Calculated properties

formula  space group  system  method  remark  E_vac − E_CBM [eV]
Mo3S4Se2  Cm  isolated sheet, 2 layers  r2SCAN+D3(BJ)-ATM  doubtful  4.93
Ga3SeS2  C2/m  isolated sheet, 2 layers  vdW-DF-cx  -  3.82
HfGeTe4(110) surface  Cmc2_1  7.7 Å film  HSE06@PBE  -  3.92
BiSbTe3  R3m  isolated sheet, 2 layers  PBE0@PBE  doubtful  4.04
SnGeSe2(110) surface  Cmc2_1  8.3 Å film  LDA  -  3.92
delafossite AlAgO2(11-20) surface  R-3m  5.8 Å film  HSE06@PBE  -  3.41
GeSiN2O  -  (100) film, about 10 Å thick (on the ordered crystal's own axes), with Sb for the outermost N  PBE0@PBE  -  2.62
SnZrS4  P2/m  isolated sheet, 1 layer  HSE06  -  6.05